Calculated properties

## bare Ir(111), surface Ir atom (bonded to 9 Ir, and to O of the adsorbate; level with the adsorbate-free surface's top heavy atom; one of 2 alike) beside intact adsorbed Si(OEt)4, coverage 0.98 per nm²
r2SCAN+rVV10 results
shortest Ir–Ir bond length: 2.69 angstrom
longest Ir–Ir bond length: 2.74 angstrom
d(Ir–O_ads): 2.42 angstrom

## gas-phase reaction Hf(NH2)(NMe2)3 → Hf(NMe2)3 + NH2
PBE0-D3(BJ) results
initial-state Hf-N bond length for the ligand that is lost: 2.049 angstrom
summed Wiberg-Mayer bond order to the departing ligand: 0.98
relaxed force constant of the bond that breaks: 287 N/m
Q_Bader(L), L = leaving ligand, reactant geometry: -0.65 e
ΔE_elec for dissociation into unrelaxed fragments: 457 kJ mol⁻¹

## lithium–molybdenum neutral-atom pair in isolation, most stable electronic state found, E = 0 for the dissociated atoms
scalar-relativistic LDA results
remark: not checked against measurements
interatomic potential energy U(r) at r = 0.35 Å: 787.4 eV
interatomic potential energy U(r) at r = 0.4 Å: 560.8 eV
interatomic potential energy U(r) at r = 0.45 Å: 405.8 eV
interatomic potential energy U(r) at r = 0.5 Å: 299.0 eV
interatomic potential energy U(r) at r = 0.6 Å: 170.9 eV
interatomic potential energy U(r) at r = 0.7 Å: 103.4 eV

## amorphous Al₂O₃ surface with an OH density of 7.2 nm⁻², reaction O-H* + HfCl4 → O-HfCl3* + HCl, 10 Pa gas pressure, 1.11 nm² cell
transition-state theory on rev-vdW-DF2//r2SCAN+rVV10 results
remark: this method missed its lab check on sticking probabilities; includes a surface proton's move; one patch of a glass that a learned potential made; other bonds change too; the saddle may be that of another motion; the slab has a lower form
Arrhenius Ea of the reaction from the adsorbed state at 250 °C: 0.75 eV
log10(k/s⁻¹) from the adsorbed state at 250 °C: 7.1

## a-In–Ga–Zn–O with cation ratio In:Ga:Zn = 4:2:3, O atom (bonded to 2 In and 2 Zn; 2.86 Å from the defect) at an O vacancy holding one H (charge -1; as H on metal; the missing O was bonded to 2 In and 1 Ga; nearest metals In at 1.9 Å, In at 2.1 Å, Ga at 2.9 Å, In at 3.1 Å and Ga at 3.2 Å)
r²SCAN results
remark: such values missed their lab check; a learned potential made the glass; it may ionize in a larger cell; metals trap two of the electrons, and in HSE06 such forms are almost never as stable as charge +1; includes a lasting rearrangement of the glass
¹⁷O quadrupole coupling C_Q (eQV_zz/h): -3.00 MHz
EFG tensor asymmetry: 0.15

## proton dissociation step [Co(OH)(H₂O)₅]^2+ <=> [Co(OH)₂(H₂O)₄]^+ + H^+ in water
r2SCAN-D4/SMD//B3LYP-D4 with 12 explicit outer waters results
remark: the same calculation in ωB97M-V/SMD missed its lab check; the method's mean absolute error on like measurements is 2.6 log units
acid dissociation exponent at 25 °C: 3.5

## monoclinic HfO₂ in #14, Y_Hf center, charge +1, spin 1, about C1 symmetry, nucleus: Hf with 7 O at 2.04 to 2.22 Å, 2.14 Å from the atom with the most spin
HSE06 results
remark: a lower, rearranged state exists
N↑ − N↓ in the atom's Voronoi cell: -0.014 electrons
s contribution to the site's PAW-sphere spin magnetisation: -0.001 electrons
p contribution to the site's PAW-sphere spin magnetisation: -0.001 electrons
d-orbital spin population in the atom's PAW sphere: -0.014 electrons

## Al(acac) adsorbed on Al/Ni-terminated NiAl(110), acac: acetylacetonate
rev-vdW-DF2 results
shortest Al–Ni bond length between adsorbate and surface: 2.34 angstrom
shortest Al-Al bond length at the adsorbate/surface interface: 2.85 angstrom
longest C-C bond length in the adsorbate: 1.49 angstrom
Al–O bond length in the adsorbate: 1.83 angstrom
C–O bond length in the adsorbate: 1.30 angstrom

## SiGe in #216, Si primary knock-on atom (PKA), one simulation of a primary knock-on atom with 4 bonds to germanium, 0 K cell of 144 atoms, launched with 15.7 eV roughly 3° off [111] and 3° from head-on toward a bonded neighbor, launch line passing 0.1 Å from the germanium atom 2.4 Å ahead
r2SCAN molecular dynamics results
E_pot(t = 37.57 fs) − E_pot(perfect crystal): 4.02 eV
E_pot(t = 55.49 fs) − E_pot(perfect crystal): 7.00 eV
E_pot(t = 84.36 fs) − E_pot(perfect crystal): 11.67 eV
E_pot(t = 123.77 fs) − E_pot(perfect crystal): 13.22 eV
E_pot(t = 185.4 fs) − E_pot(perfect crystal): 10.74 eV
E_pot(t = 278.72 fs) − E_pot(perfect crystal): 11.09 eV

## amorphous Ga₂O₃ (a-Ga₂O₃), Ga atom (neighbours O at 1.83, 1.89, 1.91 and 1.96 Å; nearest metal Ga at 3.00 Å; 1.88 Å from the defect) at an O vacancy (charge +1; the missing O was bonded to 3 Ga; nearest metals Ga at 1.6 Å, Ga at 1.9 Å, Ga at 2.3 Å, Ga at 3.0 Å and Ga at 3.7 Å)
r²SCAN results
remark: a learned potential made the glass; this form is never the stable one in HSE06
atomic s spin population ρs in the PAW sphere: 0.019 electrons
p spin population ρp inside the atom's PAW sphere: 0.024 electrons
d-orbital spin population in the atom's PAW sphere: 0.012 electrons

## a-In–Ga–Zn–O with cation ratio In:Ga:Zn = 1:3:2, Zn atom (neighbours O at 1.96, 1.96, 1.98 and 2.10 Å; H at 1.79 Å; nearest metal Zn at 2.96 Å; 1.79 Å from the defect) at interstitial H (charge 0; as H on metal; nearest metals Zn at 1.8 Å, Ga at 1.9 Å, Ga at 2.8 Å, Ga at 2.8 Å and Zn at 3.1 Å)
LAK on r2SCAN geometries results
remark: a learned potential made the glass; this form is never the stable one in HSE06
atomic s spin population ρs in the PAW sphere: -0.012 electrons
p spin population ρp inside the atom's PAW sphere: -0.005 electrons
d-orbital spin population in the atom's PAW sphere: 0.072 electrons

## gaseous InMe(iBu), name: isobutyl(methyl)indium
ωB97M-V//ωB97X-D3(BJ) results
remark: not checked against measurements
IE_v: 6.53 eV
adiabatic ionization energy: 5.55 eV
electron affinity at the fixed neutral geometry: 0.74 eV
EA_ad: 1.30 eV
vertical detachment energy (VDE) of the anion: 1.56 eV